Computed values

## bare RuAl(110), Ru atom (bonded to 7 C, and to 2 Al and 2 Ru of the surface) of intact adsorbed Ru(EtCp)2, coverage 1.00 per nm²
RPBE ΔSCF on r²SCAN+rVV10 geometries results
remark: not checked against measurements; partly dissociated, with a bond stretched by over 18%; at best metastable, as a reacted form is lower; less sure for a transition metal in a compound
core-level Ru 3d5/2 binding-energy shift (relative to Ru bonded to 10 C in gaseous Ru(EtCp)2, after adding the adsorbate-free surface's work function): -1.12 eV